r²SCAN gives ScPd14Ag (space group P4/mmm) a density of states within about 0.4 eV of the Fermi energy of 1.139 states/eV per atom.
HSE predicts that Mn4ZnN3 (space group P63/mmc) has a largest local spin magnetic moment μ_spin of 3.212 μB.
GGA-PBEsol predicts that a neutral Te monovacancy (VTe) in Cd2HgSe2Te (space group #8) (36-atom supercell, referenced to the pure elements) has a defect formation energy of 1.82 eV.
HISS predicts that the (100) surface plane of InAlAsSb (space group #59) (12.5 Å slab) (remark: doubtful) has a density of states within about 0.2 eV of the Fermi energy of 0.239 states/eV per atom.